Computed values

MS-PBEl predicts that orthorhombic Zr2NbMoN4 [Pmm2] has a DOS near EF (about ±0.2 eV) of 0.429 states/eV per atom.

DFT (r2SCAN) gives tetragonal RhAl5 [P4/mmm] a DOS near EF (about ±0.2 eV) of 0.314 states/eV per atom, a direction-averaged ωp of 6.989 eV, a free-carrier plasma energy in the c direction of 6.415 eV, a direction-averaged ρλ of 9.966 10⁻¹⁶ Ω m², an in-plane ρ0 × λ (⊥ c) of 9.391 10⁻¹⁶ Ω m² and a ρ0λ along c of 11.36 10⁻¹⁶ Ω m².

HSE12s gives tetragonal Ca2InSn [P4/mmm] a DOS near EF (about ±0.2 eV) of 0.322 states/eV per atom.

WC predicts that tetragonal LuTiGe [P4/nmm] has a DOS near EF (about ±0.2 eV) of 0.850 states/eV per atom.